Computed values

rev-vdW-DF2 predicts that gaseous Zn2(C6H19N4Si)2(hmds)2 (C6H19N4Si has SMILES CN(C)[Si]([NH-])(N(C)C)N(C)C) (derived from the crystal (space group P21/c, 2 formula units per primitive cell)) has a magnitude of the molecular dipole of 0.08 D and an average length of the Zn–N bonds of 1.994 Å.
ωB97X-D3(BJ) gives gaseous MoH(CH2CHCHCH2)2(SiHCl2) an electric dipole magnitude of 4.75 D.
ωB97X-D3(BJ) predicts that gaseous triplet NiH(CH3O)Cl2 (remark: a species has a lower, rearranged form; a species is a high-lying triplet, not what would really form) has an electric dipole magnitude of 3.45 D.
rev-vdW-DF2 gives gaseous Fe(C6H8P)(C5H5) (C6H8P has SMILES PCc1cc[cH-]c1) (from the crystal with space group P21/c, 4 formula units per primitive cell) a magnitude of the molecular dipole of 1.03 D, a minimum harmonic wave number of 34 cm⁻¹ and an average length of the Fe–C bonds of 2.034 Å.
ωB97X-D3(BJ) gives gaseous SiBr(CH3)2(N(CH3)2) an electric dipole magnitude of 2.44 D.
ωB97X-D3(BJ) predicts that gaseous Rh(CH3C(O)O)Cl2 has an electric dipole magnitude of 4.73 D.
ωB97X-D3(BJ) predicts that gaseous MoClF3 has an electric dipole magnitude of 0.79 D.
ωB97X-D3(BJ) gives gaseous RhH(PH2)Cp an electric dipole magnitude of 1.73 D.